DFT results

| Compound | Space group | Case | Method | Result | observed |
|---|---|---|---|---|---|
| delafossite copper(I) ferrite | - | - | PBE+U | calculated density 5.30 g cm⁻³ | density 5.41 g/cm³ (delafossite, natural mineral) |
| LiMnO₆P | P4₂/m | - | HSE06 | calculated E_g 2.38 eV | - |
| Ac2NiMnO6 | Fm-3m | transition: Curie | r2SCAN+U fit to orders, Monte Carlo | T_C (energy-mapping method) 347 K | - |
| TiZnNa₂O₄ | P2₁ | - | r²SCAN | calculated density 3.36 g cm⁻³; ΔE vs. competing phases 20 meV atom⁻¹; energy of cohesion 4.85 eV atom⁻¹ | - |
| InFr₃Cl₆ | R3̄c | - | r2SCAN+rVV10 | calculated density 4.26 g cm⁻³; ΔE vs. competing phases 19 meV atom⁻¹ | - |
| TaTl₃O₄ | P2₁ | - | HSE06 | calculated E_g^dir 3.92 eV; calculated density 7.55 g cm⁻³; ΔE vs. competing phases 30 meV atom⁻¹ | - |
| Zn₃NiBa₆ | C2/m | - | r²SCAN | volume 41.0 Å³/atom | - |
| Ti₆CaO₁₃ | P1̄ | - | r²SCAN | enthalpy of formation -3.23 eV atom⁻¹ | - |